Crystal & Space group & System & Functional & Result \\
\hline
MgSnP2O8 & C2/m, No. 12 & - & r2SCAN & lowest Γ-point phonon frequency excluding acoustic modes (imaginary reported as negative) 153.6 cm^-1; Tr(κ_L)/3 at 300 K 8.288 W/m·K; directionally averaged lattice thermal conductivity at 300 K without isotope scattering 8.403 W/m·K \\
Al4NP2As & Pmm2, No. 25 & +0.5% uniaxial strain along [001] & PBEsol & lowest Γ-point phonon frequency excluding acoustic modes (imaginary reported as negative) 87.95 cm^-1 \\